Computed values

Compound	Symmetry	Case	Method	Result
HfV2In4	I4/mmm	-	GGA-PBEsol	near-Fermi-level density of states (DOS, window half-width ≈ 0.2 eV) 0.487 states/eV per atom
tetragonal TiSiC2	P-4m2	under 6 GPa	r²SCAN	volumetric strain -2.901 %